DFT results

According to PBE, Al1 La1 O6 Sc1 Y1 (R3, #146) has a volume of 12.0 Å3/atom.